molybdenum(VI) oxide-II (P2₁/m), Zr_Mo, 1 in 8 by rVV10 => calculated widest gap near the Fermi level 1.088 eV, calculated gap between filled and empty levels 0.000 eV [expt.: undoped MoO3 (Pnma): band gap 2.9 eV]
cubic Si₈C₇Ge (F4̄3m), neutral Cᵢ, 64-atom cell, from the pure elements by HSE06 (remark: doubtful: it includes the strain energy of another functional's geometry) => defect formation energy 4.0 eV
triclinic GaIn₆As₇ (P1), Te_As (site 3 of 4), 1 in 14 by r2SCAN => lattice constant a 6.101 Å, lattice constant b 7.449 Å, lattice constant c 9.668 Å, mean distance from the doped site to its 4 nearest neighbours 2.900 Å, change in volume per atom 2.922 %
MgRhPtAl (F-43m), Fe substituting for Rh, 1 in 8 by optPBE-vdW (remark: doubtful) => density of states within about 0.4 eV of the Fermi level 0.397 states/eV per atom
tetragonal Al₂CuCo₃(1 1 0) slab (P4mm), 3.9 Å film by r²SCAN+rVV10 => work function 4.5 eV
tetragonal ordered In₀.₅Al₀.₅Bi (I4̄2d), Ge_In, 1 in 8 by r2SCAN => substitution energy 1.0 eV
trigonal Al₃Zn₂ (P3̄m1) by r²SCAN+rVV10 => density of states within about 0.4 eV of the Fermi level 0.334 states/eV per atom
monoclinic Au₂Pt₇Sr₃ (C2/m), In_Au, 1 in 6 by MACE-MPA-0 (machine-learned potential) => substitution energy -0.5 eV
Co4Ga3Ge (R3), Sb substituting for Ge, 1 in 4 by MS-PBEl => density of states within about 0.4 eV of the Fermi level 0.494 states/eV per atom, spin polarisation near the Fermi level -35.48 %, net spin moment of the cell 11.88 μB, largest spin moment on one atom 1.075 μB
monoclinic GaIr₂YCa (C2), neutral V_Ir, 35-atom cell by HSE06 => density of states within about 0.4 eV of the Fermi level 0.397 states/eV per atom
BaPbSn2O6 (Pmm2), Sr substituting for Ba, 1 in 4 by r2SCAN => lattice constant a 4.100 Å, lattice constant b 8.195 Å, lattice constant c 4.114 Å, mean distance from the doped site to its 12 nearest neighbours 2.868 Å, change in volume per atom -0.762 %
Au2AgAl (P4/mmm), (110) surface, 8.7 Å film by PBEsol (remark: doubtful) => density of states within about 0.2 eV of the Fermi level 0.330 states/eV per atom